Computed values

VSe [P6<sub>3</sub>/mmc]; MACE-MPA-0 (machine-learned potential) (remark: not the ground state; without LO-TO splitting); top optical phonon: 205 cm⁻¹
Zr<sub>2</sub>Ti<sub>3</sub>Ir [R-3m]; DFT (PBEsol); elastic constant C33: 257.4 GPa; elastic constant C44: 53.66 GPa; Drude plasma energy (mean over directions): 3.065 eV; Drude plasma energy (in the basal plane): 2.875 eV; Drude plasma energy (along c): 3.413 eV; resistivity times mean free path, ρλ (mean over directions): 15.13 10⁻¹⁶ Ω m²
HfNb<sub>2</sub>Mo [Immm]; hybrid DFT (HSE06); calculated band gap: 0.00 eV
NiAu3 [P4/mmm]; DFT (r2SCAN); volume: 15.7 Å³ per atom
K<sub>2</sub>LiSb [R3m]; revPBE0; calculated band gap: 1.93 eV
NbRh<sub>2</sub>Cu [P4/mmm], constrained to the ZrRh<sub>2</sub>Cu lattice; DFT (r2SCAN); resistivity times mean free path, ρλ (in the basal plane): 21.61 10⁻¹⁶ Ω m²; resistivity times mean free path, ρλ (along c): 24.59 10⁻¹⁶ Ω m²
Nb2Ni4Al3Ge3 [I4/mmm], at 10 GPa; HISS; volume: 12.5 Å³ per atom
MgCuInTeS<sub>2</sub> [Cm]; hybrid DFT (HSE06) (remark: doubtful: it includes the strain energy of another functional's geometry); energy of formation: -0.79 eV per atom